CaMg3Ge8O20 (Pm) was studied in DFT-PBEsol, where its median photon energy of the optical transitions equals 9.884 eV.

HgTe (P3221) was studied in DFT-PBEsol, where its median photon energy of the optical transitions equals 2.194 eV.

orthorhombic Mg2La3YO8 (#38) was studied in DFT-PBEsol, where its median photon energy of the optical transitions equals 7.861 eV.

Within DFT (r2SCAN), monoclinic YInC3N6 (#8) is found to have a median photon energy of the optical transitions of 6.962 eV.

monoclinic BeCu2GeS4 (#5) was studied in hybrid DFT (HSE06), where its median photon energy of the optical transitions equals 7.058 eV.

trigonal RbMgBiCl6 (#149) was studied in DFT (r2SCAN), where its median photon energy of the optical transitions equals 9.091 eV.

Within DFT-PBEsol, orthorhombic In4GaB2P7 (#44) (+2% equibiaxial strain in (010)) is found to have a median photon energy of the optical transitions of 3.792 eV, an E_strained − E_unstrained of 7.072 meV per atom and a mean in-plane stress σ∥ (positive = tensile) of 2.856 GPa.

orthorhombic MgInF5 (#71) was studied in MS0, where its median photon energy of the optical transitions equals 13.47 eV.